We ran DFT-PBEsol on rhombohedral MgTiN2 [R-3m, No. 166] and found that its mass per unit volume is 4.30 g/cm³.

When rhombohedral Zr3Pb2N2 [R-3m, No. 166] is calculated with DFT-r2SCAN, the mass per unit volume is 8.94 g/cm³, the crystal binding energy relative to isolated atoms is 5.73 eV/atom and the electronic density of states at the Fermi level N(E_F) is 0.612 per eV per atom.

When monoclinic Ca3YSc8O16 [Pm, No. 6] is calculated with DFT-r2SCAN, the mass per unit volume is 4.18 g/cm³, the ΔE vs. competing phases is 15 meV atom⁻¹, the crystal binding energy relative to isolated atoms is 6.81 eV/atom and the electronic density of states at the Fermi level N(E_F) is 0.10 per eV per atom.

We ran r2SCAN+rVV10 on trigonal Ag2TiS3 [P31m, No. 157] and found that its mass per unit volume is 5.08 g/cm³, its ΔE vs. competing phases is 41 meV atom⁻¹ and its crystal binding energy relative to isolated atoms is 4.18 eV/atom.

We ran DFT-r2SCAN on rhombohedral YBO3 [R-3c, No. 167] and found that its mass per unit volume is 4.13 g/cm³, its ΔE vs. competing phases is 32 meV atom⁻¹ and its crystal binding energy relative to isolated atoms is 7.11 eV/atom.

When orthorhombic BaCl2 is calculated with DFT-r2SCAN, the mass per unit volume is 3.89 g/cm³, the ΔE vs. competing phases is -2876 meV atom⁻¹ and the crystal binding energy relative to isolated atoms is 4.49 eV/atom. When it is measured, the density is 3.86 g/cm³ (orthorhombic, 298 K) and the cohesive energy is 1282 kJ/mol (298 K, enthalpy of atomisation at 298.15 K).

We ran DFT-r2SCAN on cubic TaNi5 [F-43m, No. 216] and found that its mass per unit volume is 11.37 g/cm³, its crystal binding energy relative to isolated atoms is 5.41 eV/atom and its electronic density of states at the Fermi level N(E_F) is 0.682 per eV per atom.

We ran DFT-r2SCAN on tetragonal La3Co4Si4I [I-4m2, No. 119] and found that its mass per unit volume is 5.98 g/cm³, its ΔE vs. competing phases is 9 meV atom⁻¹, its crystal binding energy relative to isolated atoms is 5.01 eV/atom and its electronic density of states at the Fermi level N(E_F) is 0.54 per eV per atom.

When orthorhombic perovskite ZnGeO3 is calculated with DFT-r2SCAN, the mass per unit volume is 6.67 g/cm³, the ΔE vs. competing phases is 100 meV atom⁻¹ and the crystal binding energy relative to isolated atoms is 4.45 eV/atom.

We ran DFT-r2SCAN on rhombohedral Hf9Ta7N24 [R-3, No. 148] and found that its mass per unit volume is 10.90 g/cm³ and its crystal binding energy relative to isolated atoms is 7.27 eV/atom.

When orthorhombic MgNiIr4Zn2 [Pmm2, No. 25] is calculated with DFT-r2SCAN, the mass per unit volume is 14.78 g/cm³, the ΔE vs. competing phases is 94 meV atom⁻¹, the crystal binding energy relative to isolated atoms is 4.90 eV/atom and the electronic density of states at the Fermi level N(E_F) is 0.67 per eV per atom.

We ran r2SCAN+rVV10 on hexagonal Cs2KIn4B4N4 [P-6m2, No. 187] and found that its mass per unit volume is 4.16 g/cm³, its ΔE vs. competing phases is 60 meV atom⁻¹, its crystal binding energy relative to isolated atoms is 4.66 eV/atom and its electronic density of states at the Fermi level N(E_F) is 0.35 per eV per atom.

We ran DFT-r2SCAN on trigonal Pt4B [P-3m1, No. 164] and found that its mass per unit volume is 19.09 g/cm³, its ΔE vs. competing phases is 82 meV atom⁻¹, its crystal binding energy relative to isolated atoms is 5.89 eV/atom and its electronic density of states at the Fermi level N(E_F) is 0.86 per eV per atom.

We ran DFT-PBEsol on Ba2Mg3Bi3 [P63/mcm] and found that its mass per unit volume is 5.84 g/cm³ and its electronic density of states at the Fermi level N(E_F) is 0.38 per eV per atom.

When tetragonal GaGe2Sb [I-42d, No. 122] is calculated with r2SCAN+rVV10, the mass per unit volume is 5.44 g/cm³, the ΔE vs. competing phases is 111 meV atom⁻¹ and the crystal binding energy relative to isolated atoms is 3.48 eV/atom.

When Ca7Cd4Sb4Te5 [P-3m1] is calculated with r2SCAN+rVV10, the mass per unit volume is 5.06 g/cm³, the ΔE vs. competing phases is 17 meV atom⁻¹ and the crystal binding energy relative to isolated atoms is 3.45 eV/atom.

When hexagonal Pt3Hg2Ga [P6/mmm, No. 191] is calculated with DFT-r2SCAN, the mass per unit volume is 14.89 g/cm³, the ΔE vs. competing phases is 11 meV atom⁻¹, the crystal binding energy relative to isolated atoms is 3.82 eV/atom and the electronic density of states at the Fermi level N(E_F) is 0.32 per eV per atom.

We ran r2SCAN+U on NaSr4CuNi4Ga2Te4O24 [P-1] and found that its mass per unit volume is 5.28 g/cm³, its ΔE vs. competing phases is 53 meV atom⁻¹ and its electronic density of states at the Fermi level N(E_F) is 0.02 per eV per atom.

When trigonal RbNi6In3Sb2 [P-3m1, No. 164] is calculated with r2SCAN+rVV10, the mass per unit volume is 7.60 g/cm³, the ΔE vs. competing phases is 88 meV atom⁻¹, the crystal binding energy relative to isolated atoms is 3.83 eV/atom and the electronic density of states at the Fermi level N(E_F) is 0.71 per eV per atom.

When trigonal SrCd2Sb2 [P-3m1, No. 164] is calculated with r2SCAN+rVV10, the mass per unit volume is 6.11 g/cm³, the ΔE vs. competing phases is -60 meV atom⁻¹ and the crystal binding energy relative to isolated atoms is 2.68 eV/atom.

We ran DFT-r2SCAN on cubic Cs2NaAcH6 [Fm-3m, No. 225] and found that its mass per unit volume is 3.85 g/cm³, its ΔE vs. competing phases is 131 meV atom⁻¹ and its crystal binding energy relative to isolated atoms is 2.30 eV/atom.

When orthorhombic SrGe6N8 [Imm2, No. 44] is calculated with DFT-r2SCAN, the mass per unit volume is 5.17 g/cm³, the ΔE vs. competing phases is -15 meV atom⁻¹ and the crystal binding energy relative to isolated atoms is 4.55 eV/atom.

We ran r2SCAN+rVV10 on monoclinic NiRhBi4 [P21/c, No. 14] and found that its mass per unit volume is 11.70 g/cm³, its ΔE vs. competing phases is 78 meV atom⁻¹, its crystal binding energy relative to isolated atoms is 3.53 eV/atom and its electronic density of states at the Fermi level N(E_F) is 0.62 per eV per atom.

When hexagonal Ni5AlGe3 [P63/mcm, No. 193] is calculated with DFT-r2SCAN, the mass per unit volume is 8.21 g/cm³, the ΔE vs. competing phases is 169 meV atom⁻¹, the crystal binding energy relative to isolated atoms is 4.47 eV/atom and the electronic density of states at the Fermi level N(E_F) is 0.42 per eV per atom.

When orthorhombic BaCe4O6 [Cmcm, No. 63] is calculated with DFT-PBEsol, the mass per unit volume is 7.57 g/cm³, the ΔE vs. competing phases is 46 meV atom⁻¹ and the electronic density of states at the Fermi level N(E_F) is 0.96 per eV per atom.

When rhombohedral Zn3Ge5Re4O6N10 [R3m, No. 160] is calculated with DFT-PBEsol, the mass per unit volume is 8.74 g/cm³ and the ΔE vs. competing phases is -12 meV atom⁻¹.

When CdInAsTe [Pmn21] is calculated with r2SCAN+rVV10, the mass per unit volume is 5.73 g/cm³, the ΔE vs. competing phases is 26 meV atom⁻¹ and the crystal binding energy relative to isolated atoms is 2.80 eV/atom.

When hexagonal Rh2Bi [P63/mmc, No. 194] is calculated with r2SCAN+rVV10, the mass per unit volume is 13.60 g/cm³, the ΔE vs. competing phases is 173 meV atom⁻¹, the crystal binding energy relative to isolated atoms is 4.69 eV/atom and the electronic density of states at the Fermi level N(E_F) is 0.77 per eV per atom.

When rhombohedral Na3ScCl6 [R-3, No. 148] is calculated with r2SCAN+rVV10, the mass per unit volume is 2.24 g/cm³, the ΔE vs. competing phases is 15 meV atom⁻¹ and the crystal binding energy relative to isolated atoms is 3.83 eV/atom.

We ran DFT-r2SCAN on CaGeO3 perovskite [Pnma] and found that its mass per unit volume is 5.15 g/cm³, its ΔE vs. competing phases is 65 meV atom⁻¹ and its crystal binding energy relative to isolated atoms is 5.37 eV/atom. In experiments on it, the density is 5.17 g/cm³ (perovskite).

We ran r2SCAN+rVV10 on monoclinic Li2MgSnSe4 [P21, No. 4] and found that its mass per unit volume is 3.85 g/cm³, its ΔE vs. competing phases is 10 meV atom⁻¹ and its crystal binding energy relative to isolated atoms is 3.50 eV/atom. When Li2MgSnSe4 (orthorhombic) is measured, the density is 3.867 g/cm³ (calculated from X-ray cell).

We ran DFT-r2SCAN on hexagonal CaNi3B2 [P6/mmm, No. 191] and found that its mass per unit volume is 6.03 g/cm³, its crystal binding energy relative to isolated atoms is 5.09 eV/atom and its electronic density of states at the Fermi level N(E_F) is 0.419 per eV per atom.